DFT results

Within DFT (r2SCAN), B2 O6 Sc1 Y1 (space group #148) (temp. 600 K) is found to have a lattice thermal conductivity of 4.5 W/(m K), an isotopically pure lattice thermal conductivity of 4.6 W/(m K), a lattice thermal conductivity in 100 nm grains of 3.6 W/(m K), a lattice thermal diffusivity of 1.4 mm²/s, an isochoric heat capacity of 3.23 MJ/(m³ K) and a heat capacity weighted anharmonic linewidth percent of frequency of 3.6.
Fe1 Na1 O4 P1 (space group #62) (temp. 600 K) was studied in r2SCAN+U, where its lattice thermal conductivity equals 2.0 W/(m K), its isotopically pure lattice thermal conductivity equals 2.1 W/(m K), its lattice thermal conductivity in 100 nm grains equals 1.9 W/(m K), its lattice thermal diffusivity equals 0.64 mm²/s, its isochoric heat capacity equals 3.21 MJ/(m³ K) and its heat capacity weighted anharmonic linewidth percent of frequency equals 5.4.
BaIn2As2 (space group P2/m) (at 300 K) was studied in r2SCAN+rVV10, where its lattice thermal conductivity equals 2.8 W/(m K), its isotopically pure lattice thermal conductivity equals 2.8 W/(m K), its lattice thermal conductivity in 100 nm grains equals 1.8 W/(m K), its lattice thermal diffusivity equals 2.0 mm²/s, its isochoric heat capacity equals 1.36 MJ/(m³ K) and its heat capacity weighted anharmonic linewidth percent of frequency equals 1.2.
Mn1 O6 Ta1 W1 (space group #102) (temp. 600 K) was studied in r2SCAN+U, where its lattice thermal conductivity equals 3.4 W/(m K), its isotopically pure lattice thermal conductivity equals 3.4 W/(m K), its lattice thermal conductivity in 100 nm grains equals 2.8 W/(m K), its lattice thermal diffusivity equals 1.0 mm²/s, its isochoric heat capacity equals 3.29 MJ/(m³ K) and its heat capacity weighted anharmonic linewidth percent of frequency equals 5.7.
Within r2SCAN+U, Ca2 In1 Mn1 O5 (space group #4) (temp. 300 K) is found to have a lattice thermal conductivity (a) of 3.9 W/(m K), a lattice thermal conductivity (b) of 1.6 W/(m K) and a lattice thermal conductivity (c) of 2.3 W/(m K).
Within DFT (r2SCAN), Ge1 O1 S2 Sr1 (space group #19) (temp. 300 K) is found to have a lattice thermal conductivity of 1.4 W/(m K), an isotopically pure lattice thermal conductivity of 1.4 W/(m K), a lattice thermal conductivity in 100 nm grains of 1.1 W/(m K), a lattice thermal diffusivity of 0.93 mm²/s, an isochoric heat capacity of 1.52 MJ/(m³ K) and a heat capacity weighted anharmonic linewidth percent of frequency of 2.8.
Within DFT (r2SCAN), Dy3 Ga1 Ni1 S7 (space group #173) (temp. 300 K) is found to have a lattice thermal conductivity of 1.7 W/(m K), an isotopically pure lattice thermal conductivity of 1.8 W/(m K), a lattice thermal conductivity in 100 nm grains of 1.2 W/(m K), a lattice thermal diffusivity of 0.93 mm²/s, an isochoric heat capacity of 1.87 MJ/(m³ K) and a heat capacity weighted anharmonic linewidth percent of frequency of 2.1.
Within DFT (r2SCAN), Cu4 Gd4 Rb2 S9 (space group #12) (temp. 300 K) is found to have a lattice thermal conductivity of 1.0 W/(m K), an isotopically pure lattice thermal conductivity of 1.1 W/(m K), a lattice thermal conductivity in 100 nm grains of 0.84 W/(m K), a lattice thermal diffusivity of 0.60 mm²/s, an isochoric heat capacity of 1.75 MJ/(m³ K) and a heat capacity weighted anharmonic linewidth percent of frequency of 7.5.